At the HSE06 level, Na<sub>3</sub>MoO<sub>3</sub>F<sub>3</sub> (space group R3) (biaxial ε<sub>∥</sub> = -4.5%, (0001) plane) shows a calculated direct band gap of 5.838 eV.
According to HSE06, MgZnSi<sub>2</sub>Sb<sub>4</sub> (space group I-4) has a calculated direct band gap of 1.212 eV and a harmonic mean of the directional hole effective masses of 0.165 m0.